DFT results

Crystal & Symmetry & System & Functional & Remark & Result \\
\hline
4H-silicon carbide & #186 & sulfur incorporated on the carbon sublattice neighboring the carbon vacancy (S(C)–V(C)), hk configuration on C sites, total magnetic moment 0 μ_B for q = +2 and 1 μ_B for q = +1 & HSE06 + one-dimensional multiphonon theory & from an extrapolated curve; other routes probably dominate; such values missed their lab check badly, and real capture can be far faster & direct multiphonon capture cross-section at 300 K (electron capture at charge +2) 3.7e-18 cm²; direct multiphonon capture cross-section at 150 K (electron capture at charge +2) 2.1e-18 cm²; direct multiphonon capture cross-section at 450 K (electron capture at charge +2) 7.9e-18 cm²; direct multiphonon capture coefficient at 300 K (electron capture at charge +2) 7.4e-11 cm³/s; activation energy of the capture cross-section near 300 K (electron capture at charge +2) 0.04 eV \\
monoclinic ZrO2 & P21/c & Nb on Zr's site, net spin 0 μB at charge +1 and 1 μB at charge 0 & DD-r²SCAN + one-dimensional multiphonon theory with HSE06 coupling & from an extrapolated curve; such values missed their lab check badly, and real capture can be far faster & direct multiphonon capture cross-section at 300 K (electron capture at charge +1) 2.4e-15 cm² \\